Computed values

* orthorhombic Fe5Co6Si [Immm]: PET-OMat-S (machine-learned potential) B0 159 GPa
* monoclinic LaCoB2 [Cc]: MACE-MPA-0 (machine-learned potential) B0 130 GPa
* rhombohedral Co2NiAl4 [R3m]: EAM (force field) B0 125 GPa
* orthorhombic IrFe3Ru5 [Imm2]: PET-OMat-S (machine-learned potential) B0 202 GPa